We ran HSE06 on r2SCAN geometries on an O atom (bonded to 2 In and 1 Ga; 1.74 Å from the defect) at interstitial H (charge -1; as a hydroxyl; nearest metals In at 2.5 Å, In at 2.5 Å, In at 2.8 Å, Zn at 2.8 Å and In at 3.0 Å) in amorphous InGaZnO4 (cooled at 270 K/ps) (remark: such values missed their lab check; a learned potential made the glass; metals trap two of the electrons, and in HSE06 such forms are almost never as stable as charge +1) and found that its ¹⁷O NMR quadrupolar coupling parameter C_Q is -2.82 MHz.

When an O atom (bonded to 1 In, 2 Ga and 1 Zn; 3.03 Å from the defect) at an O vacancy (charge +2; the missing O was bonded to 1 In, 1 Ga and 2 Zn; nearest metals In at 2.3 Å, Zn at 2.4 Å, Zn at 2.5 Å, Ga at 3.1 Å and Zn at 3.2 Å) in a-InGaZnO (In:Ga:Zn = 4:1:1) is calculated with HSE06 on r2SCAN geometries (remark: such values missed their lab check; a learned potential made the glass; includes a lasting rearrangement of the glass), the ¹⁷O NMR quadrupolar coupling parameter C_Q is 4.34 MHz.

When an O atom (bonded to 4 In at 2.12 to 2.26 Å) in a-InGaZnO (In:Ga:Zn = 10:1:1) (defect-free quenched configuration #4) is calculated with r²SCAN (remark: such values missed their lab check; a learned potential made the glass), the ¹⁷O NMR quadrupolar coupling parameter C_Q is 1.44 MHz and the quadrupolar asymmetry parameter ηQ is 0.54.

We ran LAK on r2SCAN geometries on an O atom (bonded to 2 Ga and 2 Zn; 3.03 Å from the defect) at an O vacancy holding one H (charge -1; as H on metal; the missing O was bonded to 2 Ga and 1 Zn; nearest metals Ga at 1.6 Å, Ga at 1.7 Å, Zn at 2.1 Å, Zn at 2.6 Å and Zn at 3.5 Å) in a-GaZnO (Ga:Zn = 1:2) (remark: such values missed their lab check; a learned potential made the glass; metals trap two of the electrons, and in HSE06 such forms are almost never as stable as charge +1; the sign means little, as η is near 1) and found that its ¹⁷O NMR quadrupolar coupling parameter C_Q is 1.26 MHz.

We ran r²SCAN on an O atom (bonded to 2 In and 1 Ga; 2.79 Å from the defect) at interstitial H (charge -1; as H on metal; nearest metals Ga at 1.6 Å, Ga at 2.4 Å, Ga at 2.7 Å, Ga at 2.8 Å and Zn at 3.4 Å) in a-InGaZnO (In:Ga:Zn = 1:2:1) (remark: such values missed their lab check; a learned potential made the glass; usually not the lowest form at this charge) and found that its ¹⁷O NMR quadrupolar coupling parameter C_Q is 5.59 MHz and its quadrupolar asymmetry parameter ηQ is 0.89.

We ran r²SCAN on an O atom (bonded to 2 In, 1 Ga and 1 Zn; 2.33 Å from the defect) at an O vacancy (charge +2; the missing O was bonded to 2 In, 1 Ga and 1 Zn; nearest metals Zn at 2.0 Å, In at 2.2 Å, Ga at 2.3 Å, In at 2.6 Å and Zn at 3.1 Å) in a-InGaZnO (In:Ga:Zn = 4:2:3) (remark: such values missed their lab check; a learned potential made the glass) and found that its ¹⁷O NMR quadrupolar coupling parameter C_Q is -2.95 MHz and its quadrupolar asymmetry parameter ηQ is 0.34.

We ran HSE06 on r2SCAN geometries on an O atom (bonded to 2 In, 1 Ga and 1 Zn; to 1 In, 1 Ga and 1 Zn without the defect; 2.99 Å from the defect) at interstitial H (charge +1; as a hydroxyl; nearest metals In at 2.6 Å, In at 2.7 Å, In at 2.8 Å, Ga at 2.8 Å and In at 2.9 Å) in a-InGaZnO (In:Ga:Zn = 3:1:2) (remark: such values missed their lab check; a learned potential made the glass) and found that its ¹⁷O NMR quadrupolar coupling parameter C_Q is -3.55 MHz.

We ran HSE06 on r2SCAN geometries on an O atom (bonded to 1 In and 3 Ga; 2.77 Å from the defect) at an O vacancy holding one H (charge +1; as H on metal; the missing O was bonded to 2 Ga and 1 Zn; nearest metals Ga at 1.9 Å, Zn at 1.9 Å, Ga at 2.4 Å, Ga at 2.4 Å and Ga at 3.4 Å) in amorphous In-Ga-Zn oxide (In:Ga:Zn = 2:1:1) (remark: such values missed their lab check; a learned potential made the glass) and found that its ¹⁷O NMR quadrupolar coupling parameter C_Q is 2.15 MHz.

When an O atom (bonded to 2 In, 1 Ga and 1 Zn; 3.90 Å from the defect) at an O vacancy (charge +2; the missing O was bonded to 3 In and 1 Ga; nearest metals In at 2.1 Å, In at 2.5 Å, In at 2.5 Å, Ga at 2.8 Å and Ga at 3.7 Å) in amorphous In-Ga-Zn oxide (In:Ga:Zn = 3:2:1) is calculated with HSE06 on r2SCAN geometries (remark: such values missed their lab check; a learned potential made the glass), the ¹⁷O NMR quadrupolar coupling parameter C_Q is -2.79 MHz.

We ran HSE06 on r2SCAN geometries on an O atom (bonded to 3 In and 1 Zn; 3.48 Å from the defect) at interstitial H (charge -1; as H on metal; nearest metals Ga at 1.6 Å, Zn at 1.9 Å, Zn at 2.3 Å, In at 3.0 Å and Zn at 3.2 Å) in a-InGaZnO (In:Ga:Zn = 1:1:2) (remark: such values missed their lab check; a learned potential made the glass; usually not the lowest form at this charge; includes a lasting rearrangement of the glass) and found that its ¹⁷O NMR quadrupolar coupling parameter C_Q is -1.60 MHz.

We ran HSE06 on r2SCAN geometries on an O atom (bonded to 1 Ga and 3 Zn at 1.90 to 2.16 Å) in a-GaZnO (Ga:Zn = 1:5) (defect-free quenched configuration #2) (remark: such values missed their lab check; a learned potential made the glass) and found that its ¹⁷O NMR quadrupolar coupling parameter C_Q is -3.04 MHz.

When an O atom (bonded to 1 In, 1 Ga and 1 Zn at 1.83 to 2.09 Å) (the higher in coupling of 2 such) in a-InGaZnO (In:Ga:Zn = 1:3:6) (defect-free quenched configuration #4) is calculated with LAK on r2SCAN geometries (remark: such values missed their lab check; a learned potential made the glass), the ¹⁷O NMR quadrupolar coupling parameter C_Q is 4.98 MHz.

When an O atom (bonded to 4 Zn; 3.19 Å from the defect) at interstitial H (charge -1; as H on metal; nearest metals Zn at 1.7 Å, Zn at 1.7 Å, Zn at 2.6 Å, Zn at 2.6 Å and Zn at 2.7 Å) in a-InZnO (In:Zn = 1:3) is calculated with HSE06 on r2SCAN geometries (remark: such values missed their lab check; a learned potential made the glass; usually not the lowest form at this charge), the ¹⁷O NMR quadrupolar coupling parameter C_Q is 1.83 MHz.

When an O atom (neighbours Ga at 1.80 Å (which has 4 O), Ga at 1.87 Å (4 O), Ga at 1.93 Å (4 O); 2.11 Å from the defect) at an O vacancy holding one H (charge -1; as H on metal; the missing O was bonded to 3 Ga; nearest metals Ga at 1.6 Å, Ga at 1.9 Å, Ga at 2.4 Å, Ga at 3.2 Å and Ga at 3.5 Å) in amorphous Ga2O3 is calculated with HSE06 on r2SCAN geometries (remark: such values missed their lab check; a learned potential made the glass; metals trap two of the electrons, and in HSE06 such forms are almost never as stable as charge +1), the ¹⁷O NMR quadrupolar coupling parameter C_Q is 4.62 MHz and the quadrupolar asymmetry parameter ηQ is 0.26.

When an O atom (bonded to 2 In and 2 Zn; to 2 In and 1 Zn without the defect; 2.94 Å from the defect) at an O vacancy holding two H (charge +2; as one H on metal and a hydroxyl; the missing O was bonded to 1 In, 1 Ga and 2 Zn; nearest metals Zn at 1.8 Å, Zn at 2.0 Å, Ga at 2.2 Å, In at 2.9 Å and Zn at 3.3 Å) in a-InGaZnO (In:Ga:Zn = 2:1:2) is calculated with LAK on r2SCAN geometries (remark: such values missed their lab check; a learned potential made the glass), the ¹⁷O NMR quadrupolar coupling parameter C_Q is 2.87 MHz.

We ran r²SCAN on an O atom (bonded to 2 In and 2 Zn at 1.93 to 2.51 Å) in a-InGaZnO (In:Ga:Zn = 5:1:3) (defect-free quenched configuration #2) (remark: such values missed their lab check; a learned potential made the glass) and found that its ¹⁷O NMR quadrupolar coupling parameter C_Q is 2.67 MHz and its quadrupolar asymmetry parameter ηQ is 0.47.